1. rutile SnO<sub>2</sub> (P4<sub>2</sub>/mnm), O-site vacancy, charge +1, spin 1/2, about C2v symmetry, nucleus: Sn with 5 O at 1.98 to 2.04 Å, 3.98 Å from the atom with the most spin: HSE06 (remark: the isotropic part lacks core polarization) smallest-magnitude principal value of the ¹¹⁹Sn hyperfine tensor -965 MHz, intermediate-magnitude principal value of the ¹¹⁹Sn hyperfine tensor -969 MHz, largest-magnitude principal value of the ¹¹⁹Sn hyperfine tensor -1060 MHz